| Formula | Case | Theory | Remark | (0/+) charge transition level above the VBM [eV] | (0/+) charge transition level below the CBM [eV] |
|---|---|---|---|---|---|
| 4H-SiC | B-on-C substitution paired with a Si-site vacancy, hexagonal-site C plus hexagonal-site Si, spin moment 0 μB at q = +1, 1 μB at q = 0 | DD-r²SCAN | one charge is never the lowest (negative U); the same atoms are lower as another defect; the spin is unsure; it has rearranged away from the named sites | 2.34 | 1.16 |